- amorphous InGaZnO4 with a low mass density of 4.75 g cm⁻³, In atom (neighbours O at 2.08, 2.15, 2.17, 2.35 and 2.46 Å; nearest metal Ga at 2.96 Å; 2.09 Å from the defect) with the most spin in its sphere at an O vacancy (charge +1; the missing O was bonded to 2 In, 1 Ga and 1 Zn; nearest metals Ga at 2.1 Å, In at 2.1 Å, Zn at 2.6 Å, In at 2.6 Å and Zn at 3.5 Å): LAK on r2SCAN geometries (remark: a learned potential made the glass; this form is never the stable one in HSE06) net s spin on the atom (in its PAW sphere) 0.066 electrons, net p spin on the atom (in its PAW sphere) 0.036 electrons, net d spin on the atom (in its PAW sphere) 0.007 electrons